1. CdZnSe2 (#31), Cd interstitial (Cd_i), in the growth limit that most favours this defect: r2SCAN+rVV10 with HSE06 band edges (remark: further charges may be stable) formation energy with Fermi level in mid gap 1.29 eV